First-principles data

monoclinic HfO2, Ta–Sc defect pair (Ta_Hf–Sc_Hf), most stable geometry for each charge state by r2SCAN meta-GGA (remark: not checked against measurements) -> E(0/-1) - E_VBM 4.08 eV, pressure derivative of the (0/-1) level position above the valence-band maximum 21 meV/GPa, pressure dependence of the (0/-1) level depth below EC, d(EC − ET)/dP -15 meV/GPa
α-Al2O3 (R-3c), C on O's site, net spin 1 μB at charge -1 and 0 μB at charge -2, in a metastable form at charge -2 by DD-r2SCAN -> E(-1/-2) - E_VBM 6.82 eV, E_CBM - E(-1/-2) 3.33 eV
4H-SiC, vacancy–S defect pair (Va_C–S_C), most stable geometry for each charge state by DD-r2SCAN (remark: its two charges lie on unlike sites or axes; not checked against measurements) -> E(+1/0) - E_VBM 1.86 eV, pressure derivative of the (+1/0) level position above the valence-band maximum 5 meV/GPa, pressure dependence of the (+1/0) level depth below EC, d(EC − ET)/dP -2 meV/GPa
alpha-quartz GeO2 (P3121), Sn on Ge's site by HSE06 hybrid DFT (remark: the carriers may be the host's own; a charge may not be stable; the host's gap may be too narrow) -> E(+2/0) - E_VBM 0.38 eV, E_CBM - E(+2/0) 5.21 eV
diamond (C), substitutional Pt, total magnetic moment 2 μB for q = 0 and 3 μB for q = -1, metastable configuration at q = 0 by r2SCAN meta-GGA (remark: this method missed its lab check) -> E(0/-1) - E_VBM 3.22 eV, E_CBM - E(0/-1) 1.14 eV